First-principles data

| Compound | Space group | Theory | Lowest zone-center optical phonon frequency [cm^-1] |
|---|---|---|---|
| La2CoHfO6 | P21/c | r²SCAN+U | 76 |
| Nd3GdAl4O12 | Pm | r2SCAN | 64 |
| GdAlO3 perovskite | Pnma | r2SCAN | 96 |
| Mn2Sc3AlO8 | P4332 | r²SCAN+U | 118 |